Computed values

formula; symmetry; system; functional; remark; result
InN(0001) surface with hydrogen adatoms; -; reaction H* + H* → H2(g) (recombinative desorption) at two neighbouring top atoms (In-H and In-H), H on three top atoms in four, 1.30 nm² cell; r²SCAN+rVV10; this method missed its lab check on barriers; forward activation energy 1.25 eV
amorphous In-Ga oxide (In:Ga = 2:1); -; "In atom (with a share of the trapped electrons; neighbours O at 2.19, 2.22, 2.28 and 2.42 Å; nearest metal Ga at 2.94 Å; 1.74 Å from the defect) at an O vacancy (charge 0; the missing O was bonded to 3 In; nearest metals In at 1.7 Å, In at 2.0 Å, In at 2.2 Å, In at 3.2 Å and In at 3.3 Å)"; DFT (r2SCAN); a learned potential made the glass; defect-induced increase in the s-electron population of the atom's sphere 0.15
amorphous InGaZnO4 with 6.9 OH per nm²; -; band of the N-H stretch of hydrogen-bonded NH bonded to C and Si (one mode per cell) at the reacting site before the step O-SiH2(NHtBu)* + H2O → O-SiH2(OH)* + tBuNH2 (earlier: SiH2(NHtBu)2 binds at O-H and loses NHtBu as tBuNH2), 1.2 nm² cell; DFT-PBEsol; "such values missed their lab check in r2SCAN+rVV10; one small patch, and a learned potential made the glass"; harmonic frequency 3221 cm-1
H2O2/NH3-mediated oxidation of the Si-Si bond of SiH(OSiH3)2-SiH3 (cluster model for native silicon oxide) in water; -; 3 further explicit waters, etchant at 1 mol/L, its parts already together, multistep oxidation; PBE0-D3(BJ)/SMD//B3LYP-D4; this method missed its lab check; "G_rel of the reactant complex (RC) at 25 °C, with the infinitely separated reactants set to zero 31.7 kJ mol⁻¹; relative Gibbs energy of the intermediate adduct (25 °C, separated reactants taken as zero) 24.2 kJ mol⁻¹; second transition-state free energy at 25 °C for silicon–oxygen bond formation with hydrogen transfer and cleavage of the Si–Si and O–O bonds, referenced to infinitely separated reactants 46.8 kJ mol⁻¹; ΔGPC relative to isolated reactants (T = 25 °C) -505.5 kJ mol⁻¹"
hydroxylated MgO(111), with 13.1 bridging OH per nm²; -; etch step *Mg + *OH + HF(g) + HF(g) → *Mg-F + HF(g) + H2O(g) (HF turning OH into H2O, with a second HF as the proton's relay), 0.91 nm² cell; r²SCAN+rVV10; not checked against measurements; reaction energy from separated reactants to separated products at the most favorable site found -0.94 eV
GaEt3 adsorbed on Si(111), with one Cl on each top Si atom; -; coverage 0.87 per nm², intact; HSE06-D3//r²SCAN+rVV10; not checked against measurements; electronic adsorption energy ΔE_ads, exothermic negative -0.58 eV
reaction W((CH3)3CN)2(N(CH3)2)2* → W((CH3)3CN)2(N(CH3)2)* + N(CH3)2* on Si-terminated tetragonal WSi2(112); -; -; optB88-vdW//rev-vdW-DF2; "the same calculation in rev-vdW-DF2 missed its lab check; the saddle has no imaginary mode on a rigid slab; the surface itself rearranges; the barrier may be too low, as DFT didn't follow the whole path"; "barrier height from the adsorbed reactant to the transition state 0.29 eV; transition-state energy relative to the gas-phase reactant -2.97 eV"
baddeleyite-type HfO2; -; Va_{O}–Sr_{Hf}, charge -2, on the O site with 3 Hf at 2.04 to 2.14 Å; DFT (r2SCAN); the vacancy's electrons may be shared out unevenly; "q_Bader(O) for one atom 2.4 Å from the defect center -1.29 e; q_Bader(O) for one atom 2.5 Å from the defect center -1.29 e; q_Bader(Hf) for one atom 2.6 Å from the defect center 2.18 e; q_Bader(O) for one atom 2.6 Å from the defect center -1.34 e; q_Bader(O) for one atom 2.7 Å from the defect center -1.34 e; q_Bader(Hf) for one atom 2.8 Å from the defect center 1.97 e"
pristine Co(0001); -; "F atom (bonded to 3 Co of the surface; one of 2 alike) of the adsorbed product of the step WF5* → WF4* + F* (earlier: WF6 dissociates at its bond to F), coverage 1.19 per nm²"; PBEsol ΔSCF on r²SCAN+rVV10 geometries; "not checked against measurements; the product may have lower forms"; ΔBE(F 1s) vs. F bonded to W in WF6(g) (adsorbate-free surface work function Φ added) -4.43 eV
cyclo[C(CH3)(O)CHCCHCH]* → cyclo[C(CH3)(O)CHCCCH]* + H* on Rh(100); -; -; optB88-vdW//rev-vdW-DF2; the same calculation in rev-vdW-DF2 missed its lab check; barrier height from the adsorbed reactant to the transition state 0.64 eV
gaseous GaH3(PMe3); -; name: trihydrido(trimethylphosphine)gallium; binary-encounter-Bethe (BEB) theory on Hartree-Fock orbitals with an ωB97M-V threshold; not checked against measurements; "ionization rate constant Kiz for Maxwellian electrons at Te = 2 eV 4.6e-16 m³/s; ionization rate constant Kiz for Maxwellian electrons at Te = 3 eV 3.6e-15 m³/s; ionization rate constant Kiz for Maxwellian electrons at Te = 5 eV 2.2e-14 m³/s"
reaction SiF3-OZr(OH)3 + H2O (aqueous Si–O cleavage, Zr silicate cluster model); -; 3 further explicit waters, in pure water, associative path; ωB97M-V/C-PCM//B3LYP-D4; "this method missed its lab check; the change with temperature is unreliable; the metal has fewer neighbors than in many solids, so may react far more easily than its film; the metal may hold too few waters; forms with a further bridge, which can be much lower, were left out"; "log10 of the reaction rate per bond in 1/s from the Eyring equation for pure water at 80 °C 5.5; log10 of the reaction rate per bond in 1/s from the Eyring equation for pure water at 160 °C 6.4"
NH3 adsorbed on Mo(321) precovered with 3.0 (CH3)3CN per nm²; -; 1.67 nm² cell; RPBE//rev-vdW-DF2; "the same calculation in rev-vdW-DF2 missed its lab check on clean surfaces; the layer rearranges into a lower form than its reference; the search may have missed a lower arrangement of the layer; the clean surface's cell may differ in width"; ΔE_ads relative to the clean surface (positive = weaker adsorption) 0.46 eV
(001) silicon with HfO2 over a nitrogen-containing SiO2 interlayer; -; "Hf atom (bonded to 5 O at 1.94 to 2.29 Å and 1 N at 2.19 Å; 1.7 Å into the amorphous HfO2 from the SiO2/HfO2 interface nearest the channel's upper face) in a stack"; r²SCAN ΔSCF on HSE06 geometries; "atoms' shifts narrowly missed their lab check; one small model of the interface; a final state kept from drawing electrons into an empty level; the frozen core made Hf's shifts 21% too large in test molecules"; hafnium 4f binding energy minus its average over the interior of the amorphous HfO2 layer -0.08 eV
amorphous In-Ga-Zn-O (In:Ga:Zn = 5:1:6); -; O atom (neighbours Zn at 1.95 Å (which has 4 O), Zn at 2.01 Å (5 O), Zn at 2.04 Å (4 O), Zn at 2.07 Å (4 O)), defect-free, quenched sample 5, 1 eV broadening, energy scale calibrated to ZnO's measured peak; r²SCAN with half a core hole; "not checked against measurements; a learned potential made the glass"; "σ_peak (O K-edge absorption, 1st of 3 peaks) 1.17 Mb; σ_peak (O K-edge, 2nd of 3 peaks) 1.20 Mb; σ_peak (O K-edge XAS, peak 3 of 3) 0.35 Mb"
gas-phase dissociative ionization e⁻ + TiH(vinyl)3 → Ti(vinyl)3⁺ + H + 2 e⁻; -; -; CCSD(T)//ωB97X-D3(BJ); "not checked against measurements; some of this molecule's thresholds have a large triples correction"; thermochemical threshold Eth(0 K) 8.69 eV
monoclinic ZrO2; P21/c; Va_{O}–Y_{Zr}, charge 0, spin 1/2, on the O site with 3 Zr at a mean 2.09 Å, about C1 symmetry, nucleus: Zr with 7 O at 2.06 to 2.27 Å, 3.4 Å from the atom with the most spin; PBEsol on HSE06 geometries; -; integrated spin magnetization in the atom's Voronoi volume 0.008 electrons
gaseous SbH2Cl; -; name: chlorodihydridoantimony; binary-encounter-Bethe (BEB) theory on G0W0 levels//ωB97X-D3(BJ); not checked against measurements; energy of the electron-impact ionisation cross-section maximum 59 eV
pristine anatase TiO2(001); -; etch step CF3I(g) → CF3 (on 1 O and 1 Ti) + I (on 1 Ti), with the surface's Ti-O parted (CF3I breaking its C-I bond), 1.28 nm² cell; ωB97M-V//r²SCAN+rVV10; "not checked against measurements; the surface is metastable, as it has a lower form"; "adsorption energy E_ads prior to reaction, with negative values for exothermic adsorption -0.78 eV; E(product) − E(separated reactants) -2.63 eV"
amorphous ternary oxide containing gallium and zinc in a mole ratio of 5 to 1; -; "O atom (bonded to 3 Ga; 3.46 Å from the defect) at interstitial H (charge -1; as H on metal; nearest metals Ga at 1.6 Å, Ga at 2.7 Å, Ga at 3.2 Å, Ga at 3.2 Å and Zn at 3.4 Å)"; LAK on r²SCAN geometries; "such values missed their lab check; a learned potential made the glass; usually not the lowest form at this charge; includes a lasting rearrangement of the glass; the sign means little, as η is near 1"; ¹⁷O quadrupole coupling C_Q (eQV_zz/h) -3.75 MHz
corundum (Al2O3); -; N_{O} defect, net spin 1 μB at charge 0 and 0 μB at charge -1; hybrid DFT (HSE06); such barriers missed their lab check, and real ones can be far lower; "classical electron capture barrier at charge 0 from the configuration coordinate diagram 2.30 eV; Marcus barrier height for electron trapping at the defect with charge 0 2.28 eV; Eb (Marcus), hole capture, q = -1 0.34 eV"
Cu3Al; Pmmn; free-standing 0.94 nm diameter [100] nanowire, with the a axis shorter than b, 24 atoms per repeat, as Al6Cu18; RPBE on rescaled r²SCAN geometries; not checked against measurements; "excess energy with respect to bulk at 0 K 0.435 eV/atom; energy relative to bulk, normalised to the nominal surface area (T = 0 K) 1.29 J m⁻²"
Ga-substituted cubic ZnS (F-43m) ([Ga] = 1.6×10²¹ cm⁻³, 6.25% of Zn sites); -; periodic array of neutral dopants, at the undoped r2SCAN lattice, no spin-orbit coupling; DFT (r2SCAN); "not checked against measurements; its carriers are neither clearly free nor bound"; "mean energy of the minority-spin Ga s level in the conduction band (above the valence band edge) 3.13 eV; bottom of the minority-spin Ga s level in the conduction band (above the valence band edge) 2.98 eV; top of the minority-spin Ga s level in the conduction band (above the valence band edge) 3.19 eV; filling of the minority-spin Ga s level in the conduction band 0.0 %; share on Ga of the minority-spin Ga s level in the conduction band 39 %"
reaction H2* → 2 H* on Ni-terminated δ-Ni2Si(100) (axes b < a < c) precovered with 5.7 Cl per nm²; -; 1.05 nm² cell; optB88-vdW//rev-vdW-DF2; not checked against measurements; ΔrE for separately adsorbed species 0.03 eV
tetragonal (P4mm) PbZr0.5Ti0.5O3(001) sandwiched between short-circuited Ag(001) electrodes; -; 16 cation planes thick, ending in (Zr,Ti)O2 below and PbO above, ordered alloy, fcc Ag strained to fit the film, single domain, polarized away from the top interface; r²SCAN+rVV10; "the same calculation in HSE06 missed its lab check; an interface reacted"; "conduction-band offset from the electrode Fermi level (P away from the interface) 1.52 eV; conduction-band offset from the electrode Fermi level (P toward the interface) 0.32 eV; hole Schottky barrier height with polarization pointing away from the interface 1.30 eV; φBp at the interface where P points from the film into the electrode 2.49 eV"
amorphous In-Ga-Zn-O (In:Ga:Zn = 2:3:1); -; "Ga atom (bonded to 4 O; 3.77 Å from the defect) at an O vacancy (charge +2; the missing O was bonded to 2 In, 1 Ga and 1 Zn; nearest metals In at 2.0 Å, Zn at 2.0 Å, In at 2.4 Å, Ga at 2.6 Å and Ga at 3.6 Å)"; LAK on r²SCAN geometries; "such values missed their lab check; a learned potential made the glass"; C_Q (e²qQ/h) of ⁷¹Ga -10.8 MHz
bare NiO(100); -; etch step CCl4(g) → CCl3 (on 2 Ni) + Cl (on 1 Ni), where the CCl3 is held only through its Cl, with no bond from its C to the surface (CCl4 breaking its C-Cl bond), 1.38 nm² cell; rev-vdW-DF2//r²SCAN+rVV10; "not checked against measurements; no Hubbard U"; "adsorption energy E_ads prior to reaction, with negative values for exothermic adsorption -0.69 eV; E(product) − E(separated reactants) -0.51 eV; reaction energy of the same dissociation from separated reactants to the lowest-energy product found (bonding may differ from the equation) -1.80 eV"
α-cristobalite SiO2(101) with 4.9 single silanols per nm²; -; "band of the antisymmetric Hf-N stretch of N bonded to two C and Hf (mixed with the rock of CH3 bonded to N; bend of OH bonded to Hf and Si; one mode per cell) at the reacting site after the step B-O-H* + Hf(NMe2)4 → B-O-Hf(NMe2)3* + HNMe2 (earlier: BCl3 binds at O-H and loses Cl as HCl, then H2O replaces the grafted group's Cl with OH, releasing HCl (twice)), 1.6 nm² cell"; rev-vdW-DF2; "not checked against measurements; the product may have lower forms"; per-cell infrared absorption intensity for light polarized normal to the surface 9.8 km/mol
wurtzite GaN; P63mc; Hg_{Ga} defect, charge 0, spin 1/2, about Cs symmetry, nucleus: Ga with 4 N at 1.93 to 1.94 Å, 1.94 Å from the atom with the most spin, mean of 2 alike; hybrid DFT (HSE06); the isotropic part lacks core polarization; "⁶⁹Ga principal hyperfine coupling constant (smallest in magnitude) -86.2 MHz; intermediate-magnitude principal value of the ⁶⁹Ga hyperfine tensor -88.3 MHz; ⁶⁹Ga principal hyperfine coupling constant (largest in magnitude) -89.4 MHz"
reaction Co(iPr-amd)2* → Co(iPr-amd)* + iPr-amd* on Si-terminated CoSi2(111) precovered with 4.0 I per nm²; -; 1.49 nm² cell, iPr-amd: N,N'-diisopropylacetamidinate; rev-vdW-DF2; "this method missed its lab check on clean surfaces' barriers; a lower path may have been missed"; barrier height from the adsorbed reactant to the transition state 1.61 eV
B_Si with additional H near the SiO2/Si(001) interface of model 2; -; 0.6 Å into the amorphous SiO2 from interface 1; DFT (r2SCAN); "one site in one model; this method missed its lab check"; "Si-H bond length, charge state 0 1.473 Å; harmonic Si-H stretch wavenumber, charge state 0 2296 cm-1; anharmonic Si–H stretching frequency, charge state 0 2240 cm-1; harmonic Si–²H stretching frequency, charge state 0 1652 cm-1; anharmonic Si–D stretching-mode wavenumber (q = 0) 1623 cm-1"
SiHI3(a) → SiHI2(a) + I(a) on the Si-terminated (110) face of Mo5Si3; -; -; optB88-vdW//rev-vdW-DF2; "the same calculation in rev-vdW-DF2 missed its lab check; it probably has a faster way to split; DFT didn't follow the whole path"; "barrier height from the adsorbed reactant to the transition state 0.14 eV; transition-state energy relative to the gas-phase reactant -0.78 eV"